DFT results

Compound, Case, Functional, Remark, Saddle-point energy relative to the isolated reactants [eV]
OH-terminated amorphous HfO₂ (6.7 OH nm⁻²), "reaction [C4H4N]* + HfCl4 → Cl* + [C4H4N]HfCl3 at a full inhibitor layer of pyrrole (bound by pyrrole + OH* → C4H4N* + H2O; 3.3 per nm²), cell footprint 1.19 nm²", HSE06-D3(BJ)//r2SCAN+rVV10, "not checked against measurements; from a constrained structure, not a true saddle; one patch of a glass that a learned potential made; the products lie above the transition state", -0.63